We ran r2SCAN+rVV10 on the point defect Mn_Bi in alpha-BiFeO3 (site fraction 1/6) and found that its cell spin magnetic moment is 4 Bohr magnetons and its max. atomic spin moment m_s is 3.894 Bohr magnetons.
When the point defect Vac_Ga× (site 2 of 7) in Ga7P4As2Sb (Cm) (42 atoms per supercell) is calculated with r2SCAN, the mean outward displacement of first-shell atoms from the defect site is -0.053 Å and the displacement d_max of the most displaced host atom is 0.371 Å.
We ran r2SCAN on the (001) surface of GdMnO3 (Pnma) (10.6 Å film) (remark: not the ground state) and found that its surface energy γ is 1.25 J/m².
When Si substituting for Al in CuAlI4 (I-4) (1 in 5) is calculated with r2SCAN, the substitution energy is 2.86 eV.
When Ni2SnO4 (Fd-3m) is calculated with rigid-ion Morse (force field), the shear modulus (VRH average) is 50.85 GPa, the Young's modulus E in the Hill approximation is 138.1 GPa, the c11 is 185.5 GPa, the c12 is 150.0 GPa, the c44 is 99.37 GPa and the highest Gamma-point phonon wavenumber of the calculated cell is 845.0 cm⁻¹.
We ran HSE06 on Hf4Fe2PdPtSb4 (I-4) and found that its Debye temperature (elastic) is 321.7 K.
We ran HISS+SOC on the LaAgPb(11-20) surface (P63mc) (slab thickness = 4.9 Å) (remark: doubtful: it includes the strain energy of another functional's geometry) and found that its surface energy γ is 0.93 J/m².
When the BaRhPd2Ga4(11-20) surface (R-3m) (slab thickness = 4.2 Å) is calculated with PBEsol, the surface energy γ is 1.07 J/m².
We ran r2SCAN+rVV10 on the point defect Cd_B in MnB2GeO6 (R-3) (site fraction 1/8) and found that its substitution energy is 6.50 eV.
When Zr3InC (C2/m) is calculated with LDA (remark: doubtful: it includes the strain energy of another functional's geometry), the E_f is -0.57 eV per atom.
We ran PBEsol on Bi substituting for Zr in MgZr3N (Pm-3m) (1 in 24) and found that its D(E) averaged from about 0.4 eV below to about 0.4 eV above E_F is 0.623 states/eV per atom.
We ran r2SCAN on BaBeAsH (P3m1) and found that its c44 is 48.94 GPa, its Poisson's ratio (Voigt–Reuss–Hill average) is 0.199, its longitudinal sound speed in the polycrystalline material is 4.793 km s⁻¹, its isotropic aggregate V_S is 2.939 km s⁻¹ and its Debye temperature (elastic) is 365.0 K.
When the ordered In0.4Al0.6As(010) surface (Cm) (slab thickness = 4.1 Å) is calculated with HISS, the calculated bandgap energy is 2.71 eV.
We ran HSE06 on BaVAsO6 (P312) and found that its calculated widest gap in the density of states around E_F is 2.928 eV and its calculated E_LUMO − E_HOMO is 2.928 eV.
We ran r2SCAN+D3(BJ)+SOC on a neutral N interstitial in ZrPd14Bi (P4/mmm) (32-atom cell) and found that its D(E) averaged from about 0.4 eV below to about 0.4 eV above E_F is 0.827 states/eV per atom.
We ran vdW-DF3-opt1 on the point defect B_Al× (site 1 of 5) in Al5BN3As3 (P3m1) (48-atom host supercell, chemical potentials taken from the elemental phases) (remark: doubtful: it includes the strain energy of another functional's geometry) and found that its formation energy is 3.47 eV.
When YNi2Ge (P63/mmc) is calculated with r2SCAN, the mean atomic volume is 16.2 Å^3/atom.
When the point defect Se_Al in pseudobrookite-type Al2TiO5 (site fraction 1/12) is calculated with BEEF-vdW (remark: doubtful: it includes the strain energy of another functional's geometry), the substitution energy is 8.93 eV.
When the point defect Mn_Se in t-Se (Mn doping level: 11.1%) is calculated with r2SCAN+rVV10, the cell spin magnetic moment is 3 Bohr magnetons and the max. atomic spin moment m_s is 3.257 Bohr magnetons.
We ran r2SCAN on CoRh7Al8 (Fd-3m) (long dopant–dopant distance) and found that its shortest Co···Co pair distance d_min is 5.130 Å.
When the point defect Ta_Nb in ZrNbMn2 (Fm-3m) (site fraction 1/8) is calculated with r2SCAN, the substitution energy is -0.22 eV.
We ran LDA on a sheet of Zr3VTe8 (R-3m) (1 layer) and found that its E_vac − E_F is 5.22 eV.
We ran LDA on the BiInO3(001) surface (Pnma) (slab thickness = 11.2 Å) (remark: doubtful: it includes the strain energy of another functional's geometry) and found that its surface energy γ is 1.12 J/m².
When the UCuAs2(100) surface (P4/nmm) (slab thickness = 3.9 Å) is calculated with PBEsol, the net spin moment is 0.25 Bohr magnetons per atom.
When the (101) surface of V5Cr4Ni (P4/mmm) (5.7 Å film) is calculated with HISS (remark: doubtful: it includes the strain energy of another functional's geometry), the surface energy γ is 3.22 J/m².
When the point defect Zn_In (site 2 of 4) in ordered In0.5Ga0.5N (Cm) (site fraction 1/8) is calculated with r2SCAN, the lattice constant a is 22.39 Å, the unit-cell parameter b is 3.318 Å, the lattice parameter c is 5.855 Å, the average distance from the impurity site to the 4 nearest atoms is 2.052 Å and the relative variation of the volume per atom is -1.600 %.
When Sc substituting for Zr (18-fold site) in Zr2Co12P7 (P-6) (1 in 4) is calculated with PBEsol, the D(E) averaged from about 0.4 eV below to about 0.4 eV above E_F is 0.737 states/eV per atom, the spin polarization near E_F is -14.93 %, the cell spin magnetic moment is 8.962 Bohr magnetons and the max. atomic spin moment m_s is 0.681 Bohr magnetons.
We ran HSE06 on the Pd6ZnSi(100) surface (I4/mmm) (slab thickness = 6.1 Å) and found that its E_vac − E_F is 5.03 eV.
When the point defect Ni_Zn× (site 5 of 5) in Y2NiZn7 (P-4m2) (30-atom host supercell, chemical potentials taken from the elemental phases) is calculated with HSE06 (remark: doubtful: it includes the strain energy of another functional's geometry), the formation energy is 0.00 eV.
When Sr2HgAsSb (Cmc21) is calculated with r2SCAN, the E_f is -1.02 eV per atom.
We ran rVV10 on a two-dimensional crystal of InSbSe (Pm) (number of layers: 1) and found that its hole conductivity effective mass (directional harmonic mean) is 3.586 m0.
When ordered Sn0.2Ge0.8Te (Cm) is calculated with PBEsol (remark: doubtful: the gap is so narrow that the bands may be inverted), the hole conductivity effective mass (directional harmonic mean) is 0.069 m0.